First-principles data

Formula, Symmetry, Method, Remark, Result
LiNi8Ga3O16, C2, r²SCAN, -, decomposition energy (negative if stable) 24 meV per atom
TiZnAl17As19, P1, r2SCAN+rVV10, -, decomposition energy (negative if stable) 42 meV per atom
HoIrPb, P-62m, r²SCAN, with spin-orbit coupling, decomposition energy (negative if stable) 33 meV per atom
WReCo2P2, Pmn2_1, r²SCAN, with spin-orbit coupling, decomposition energy (negative if stable) 51 meV per atom
Zn2Sn3Ta2O13, P-1, r²SCAN, -, decomposition energy (negative if stable) 42 meV per atom; cohesive energy 5.50 eV/atom
LiHf6Zr10O29N, P1, r²SCAN, -, decomposition energy (negative if stable) 86 meV per atom
Mg12Be12Al3Si22P47, P1, LAK, -, decomposition energy (negative if stable) 91 meV per atom
NaGdI4, P2/m, r²SCAN, -, decomposition energy (negative if stable) 36 meV per atom
CaPr2Y2Pt2Bi, I-42m, r²SCAN, -, decomposition energy (negative if stable) 51 meV per atom; density of states at the Fermi energy 0.88 per eV per atom
LiSc2Ti2N5, P4_1, HSE06, -, decomposition energy (negative if stable) 21 meV per atom
La5Th3Ge6, P1, r²SCAN, with spin-orbit coupling, decomposition energy (negative if stable) 41 meV per atom
CdVO3, P21/c, r2SCAN+U, -, decomposition energy (negative if stable) 51 meV per atom